Calculated properties

| Formula | Symmetry | System | Theory | Remark | Result |
|---|---|---|---|---|---|
| La<sub>2</sub>Ni<sub>3</sub>RhGe<sub>4</sub> | C222 | aluminum-for-germanium substitution (site 1 of 3), 1/12 substitution | PBEsol | - | electronic density of states near the Fermi level (within about 0.4 eV) 0.619 states/eV per atom |
| TiPd<sub>2</sub>Sb | P4/mmm | arsenic-for-antimony substitution, 1/8 substitution | PBEsol | - | electronic density of states near the Fermi level (within about 0.4 eV) 0.719 states/eV per atom |
| Nb2CoNi3 | P63/mmc | (10-10) surface, 8.2 Å film | r2SCAN | doubtful | vacuum work function 4.27 eV |
| MgScNiCu | F-43m | neutral Mg-on-Cu antisite, 32-atom cell | HSE06 | - | electronic density of states near the Fermi level (within about 0.4 eV) 0.524 states/eV per atom |